Ag₂Li (Fd3̄m), (001) biaxial strain, ε = -1%
functional: DFT (PBE)
density of states N(E) averaged over approximately E_F ± 0.2 eV: 0.323 states/eV per atom
strain energy: 0.840 meV per atom
mean biaxial stress (tension positive): -0.679 GPa

AgIn (P3̄m1), (0001) biaxial strain, ε = +3%
functional: DFT (r2SCAN)
remark: doubtful: the k-mesh, or the interpolation on it, may be too coarse
density of states N(E) averaged over approximately E_F ± 0.2 eV: 0.336 states/eV per atom
avg. Fermi velocity v_F: 10.12 10⁵ m/s

Au₅Ga (R32)
functional: DFT (PBEsol)
density of states N(E) averaged over approximately E_F ± 0.2 eV: 0.329 states/eV per atom

GaSi (I4̄m2)
functional: MS2
density of states N(E) averaged over approximately E_F ± 0.2 eV: 0.409 states/eV per atom
avg. Fermi velocity v_F: 11.78 10⁵ m/s

B₃N₅Sb₂ (Fmm2)
functional: DFT (PBE)
density of states N(E) averaged over approximately E_F ± 0.2 eV: 0.281 states/eV per atom

rock-salt YS (Fm-3m), at 4.5 GPa
functional: WC
density of states N(E) averaged over approximately E_F ± 0.2 eV: 0.419 states/eV per atom
avg. Fermi velocity v_F: 9.368 10⁵ m/s

MgAg2Cd (Fm-3m)
functional: DFT (PBE)
density of states N(E) averaged over approximately E_F ± 0.2 eV: 0.273 states/eV per atom
avg. Fermi velocity v_F: 13.58 10⁵ m/s

CSi (P6₃/mmc)
functional: DFT (r2SCAN)
density of states N(E) averaged over approximately E_F ± 0.2 eV: 0.105 states/eV per atom

gamma-CMo (P6̄m2)
functional: DFT (r2SCAN)
density of states N(E) averaged over approximately E_F ± 0.2 eV: 0.196 states/eV per atom
avg. Fermi velocity v_F: 5.791 10⁵ m/s
Hill shear modulus: 255.6 GPa
polycrystalline Young's modulus (Hill): 621.5 GPa
elastic stiffness constant C11: 650.5 GPa
elastic stiffness constant C12: 219.8 GPa

N₅Nb₄V (P6̄m2), +2% biaxial strain in (0001), no Poisson relaxation
functional: DFT (PBEsol)
density of states N(E) averaged over approximately E_F ± 0.2 eV: 0.157 states/eV per atom
strain energy: 19.31 meV per atom
mean biaxial stress (tension positive): 14.82 GPa

rock-salt CZr (Fm3̄m)
functional: SCAN
density of states N(E) averaged over approximately E_F ± 0.2 eV: 0.136 states/eV per atom
directionally averaged bare plasma frequency: 3.247 eV
orientationally averaged ρλ figure of merit: 31.79 10⁻¹⁶ Ω m²

CSnZr₂ MAX phase, +1.6% strain along [112̄0], no Poisson relaxation
functional: DFT (PBE)
density of states N(E) averaged over approximately E_F ± 0.2 eV: 0.409 states/eV per atom
strain energy: 2.972 meV per atom
uniaxial normal stress (compression negative): 3.421 GPa

BCoNi (Ima2), (001) biaxial strain, ε = +1.6%
functional: DFT (PBEsol)
density of states N(E) averaged over approximately E_F ± 0.2 eV: 1.040 states/eV per atom
spin polarization near the Fermi level: -32.27 %
max. atomic spin moment m_s: 0.332 μ_B
strain energy: 5.742 meV per atom
mean biaxial stress (tension positive): 6.641 GPa

CuGaOTe (R3m), at 2 GPa
functional: PBE+D4
density of states N(E) averaged over approximately E_F ± 0.2 eV: 0.392 states/eV per atom

Ba₂FeO₆Ta (P4/mmm), -1.5% [110] uniaxial strain
functional: DFT (PBEsol)
remark: not the ground state
density of states N(E) averaged over approximately E_F ± 0.2 eV: 0.237 states/eV per atom
spin polarization near the Fermi level: -50.96 %
max. atomic spin moment m_s: 3.244 μ_B
strain energy: 2.309 meV per atom
uniaxial normal stress (compression negative): -3.749 GPa

α-NiS (P6₃/mmc), (0001) biaxial strain, ε = +2%
functional: DFT (PBE)
density of states N(E) averaged over approximately E_F ± 0.2 eV: 0.661 states/eV per atom
avg. Fermi velocity v_F: 3.598 10⁵ m/s